ZrRuRhAl (F-43m); r²SCAN; ε1 at 633 nm: 2.4; dielectric loss factor ε″ at 633 nm wavelength: 23